Simulation summary

Compound, Space group, System, Method, Remark, Result
amorphous SiO2 with 4.1 OH per nm², -, "band of the antisymmetric C-H stretch of CH2 bonded to two C (2 modes per cell) at the reacting site after the step O-H* + SiMe3(NC4H8) → O-SiMe2(NC4H8)* + CH4, 1.5 nm² cell", rev-vdW-DF2, "not checked against measurements; one small patch, and a learned potential made the glass; the product may have lower forms", "infrared intensity I_⊥ (per cell, field perpendicular to the surface plane) 8.6 km/mol"
NH adsorbed on the clean m-HfO2(-111) surface, -, "coverage 0.76 per nm², intact", r2SCAN+rVV10, -, "shortest N(adsorbate)-Hf(surface) bond length 2.25 Å; shortest N(adsorbate)-O(surface) bond length 1.49 Å; largest N-H bond length change, adsorbed minus free molecule -0.022 Å"
CH3O on Mo(321) in the presence of preadsorbed acac (1.8 ligands/nm²), -, "1.67 nm² cell, acac: acetylacetonate", optB88-vdW//rev-vdW-DF2, the same calculation in rev-vdW-DF2 missed its lab check on clean surfaces; the layer has a lower arrangement that the search missed; the clean surface's cell may differ in width, adsorption energy relative to that on the clean surface (positive = destabilized) -0.04 eV
"Mo/Au(111) (single adatom, 3% biaxial tensile strain)", -, -, transition-state theory on RPBE with r2SCAN+rVV10's prefactor, "not checked against measurements; a lower route may have been missed; a lower site may have been missed; the adatom is metastable, as it's lower once it enters or rearranges the surface; functionals disagree on its spin", k_hop per path along the easiest direction (T = 25 °C) 9.8 s⁻¹; k_hop per path along the easiest direction (T = 100 °C) 1900 s⁻¹; k_hop per path along the easiest direction (T = 250 °C) 770000 s⁻¹; k_hop per path along the easiest direction (T = 400 °C) 2.1e+07 s⁻¹
yttrium at the (10-12)[1-210] symmetric tilt grain boundary in hcp ruthenium, -, "substituting on the most compressed Ru site, one solute atom per 0.69 nm²", r2SCAN meta-GGA, this method missed its lab check, segregation energy from substitutional solution in bulk ruthenium (negative when the solute is bound) 0.31 eV
monoclinic gallium oxide, -, "selenium substituting for oxygen (Se_O), on the O site with 3 Ga neighbours at a mean 1.91 Å, net spin 0 μB at charge +4 and 1 μB at charge +3, in a metastable form at charge +4", HSE06 hybrid DFT, it has rearranged away from the named sites; one charge is never the lowest (negative U); an unsure charge correction; the host also self-traps holes; such energies were too low in their lab check, vertical absorption energy for exciting a valence band electron to the defect at charge +4 3.58 eV
C, Fd-3m, "Se on C's site, net spin 0 μB at charge 0 and 1 μB at charge -1, in a metastable form at charge 0", DD-r2SCAN + one-dimensional multiphonon theory with HSE06 coupling, "such values missed their lab check badly, and real capture can be far faster", electron capture cross section by direct multiphonon emission at room temperature for the defect in charge state 0 6.3e-15 cm²
beta-silicon nitride, -, "phosphorus substituting for nitrogen (P_N), 6h N site, charge -2, P relaxed off the site, no free-carrier scattering, 1e20 defects/cm³, averaged over directions", r2SCAN + T-matrix and Boltzmann transport, this method missed its lab check on dopants that give free carriers; the defect's scattering is probably a little low; this method makes the pure crystal's conductivity far too high; a defect's relative effect may be much too large, drop in κ_lat at room temperature 60 %
InF3(01-12), -, "reaction In(OH)2* + F* + H2O(g) → In(OH)3* + HF(g) at a top In atom (originally bonded to 6 F), 1.17 nm² cell", RPBE//r2SCAN+rVV10, not checked against measurements, reaction energy for uptake of the ligand 0.17 eV
w-aluminum nitride, -, "scandium–magnesium defect pair (Sc_Al–Mg_Al), charge 0, spin 1/2, about Cs symmetry, nucleus: Sc with 4 N at 2.04 to 2.05 Å, part of the defect, 4.98 Å from the atom with the most spin", r2SCAN on HSE06 geometries, transition-metal guests' couplings missed their lab check, isotropic ⁴⁵Sc hyperfine coupling constant A_iso 16.4 MHz; b(⁴⁵Sc) (where A_∥ = a + 2b) 3.28 MHz
the reaction Al(CH3)2BrCl* → Al(CH3)2Br* + Cl* on Al-terminated D023-ZrAl3(110), -, -, rev-vdW-DF2, -, length of the breaking Al-Cl bond in the transition state 2.50 Å; modulus of the imaginary harmonic frequency of the transition structure on a rigid slab 66 cm^-1; net atomic Bader charges summed over the adsorbate in the transition state -0.99 e; ΔZPE‡ (forward) -0.01 eV
bare (111)-oriented aluminum surface, -, "ordered monolayer of the thiol C18H38S (R-SH → RS* + ½ H2, R = octadecyl), 4.15 molecules per nm², 2 per cell", rev-vdW-DF2, this kind of calculation missed its lab check; such tilts were far too large, mean polar angle of the tail axes w.r.t. the surface normal 43.5 deg
reaction Ir(MeCp)(cod)* + O* → Ir(cyclo[C(CH2)CHCHCHCH])(cod)* + OH* on Ir(111) precovered with 7.4 O per nm², -, "1.61 nm² cell, cod: 1,5-cyclooctadiene", RPBE//rev-vdW-DF2, "the barrier may be too high, as the path starts above the reactants' lowest state; it binds differently on the clean surface; the clean surface's cell may differ in width", "transition-state destabilization relative to the clean surface, both energies referenced to the gas (positive = less stable) -0.09 eV"
bixbyite indium oxide, Ia-3, "vanadium substituting for indium, charge 0, spin 1, on the In site with 6 O at a mean 2.19 Å, about C2 symmetry, nucleus: In with 6 O at 2.12 to 2.25 Å, 3.82 Å from the atom with the most spin, mean of 2 alike", HSE06 hybrid DFT, "rough, as it's sensitive to the k-mesh; the isotropic part lacks core polarization", smallest-magnitude principal value of the ¹¹⁵In hyperfine tensor 2.54 MHz; indium-115 hyperfine tensor eigenvalue with the second-largest absolute value 3.12 MHz; A(¹¹⁵In) principal value (largest in magnitude) 3.87 MHz
amorphous In-Zn-O with In:Zn = 1:1, -, "O atom (bonded to 2 In and 2 Zn; 3.63 Å from the defect) at an O vacancy (charge 0; the missing O was bonded to 1 In and 3 Zn; nearest metals In at 1.5 Å, Zn at 1.9 Å, Zn at 2.2 Å, Zn at 2.9 Å and Zn at 3.3 Å)", HSE06 on r2SCAN geometries, such values missed their lab check; a learned potential made the glass, C_Q(¹⁷O) -1.19 MHz
HZO, Pc, "tantalum substituting for hafnium (Ta_Hf), net spin 0 μB at charge -3 and 1 μB at charge -4", r2SCAN meta-GGA, one charge would lose its carrier to a band; the host also self-traps holes; such values missed their lab check, emission FWHM at 0 K for hole capture in charge state -4 0.40 eV
bare monoclinic ZrO2 (-111) slab, -, "band of the umbrella of CH3 bonded to Si (3 modes per cell) at the reacting site after the step SiMe3(NMe2) → SiMe3* + NMe2*, 1.3 nm² cell", r2SCAN+rVV10, not checked against measurements; the product may have lower forms, "infrared intensity I_⊥ (per cell, field perpendicular to the surface plane) 14 km/mol"
"SiH(NMe2)3 adsorbed on Si0.5Ge0.5(100), with OH on each dimer's Si and H on its Ge, on alternate sides of the row", -, "coverage 0.82 per nm², intact", rev-vdW-DF2//r2SCAN+rVV10, not checked against measurements; one random arrangement of the alloy, E_ads (negative for stable adsorption) -0.79 eV
TaN, P-6m2, "dissolved Sb, rich limits set by the pure elements or spontaneous vacancies, ignoring other compounds", RPBE on r2SCAN geometries, not checked against measurements, "Ta-rich equilibrium activation enthalpy of interstitial diffusion, with its most stable site as the zero of energy 12.83 eV; N-rich equilibrium activation enthalpy of interstitial diffusion, with its most stable site as the zero of energy 14.72 eV"
step *Rh(acac)3 → *Rh(CH3C(O)CHC(CH2)O)(acac)2 + *H on the (100) facet of rhodium, -, acac: acetylacetonate, r2SCAN+rVV10//rev-vdW-DF2, the same calculation in rev-vdW-DF2 missed its lab check, "E_TS − E_IS, with the adsorbed reactant as initial state 0.37 eV; E_TS − E(gas-phase reactant) -3.33 eV"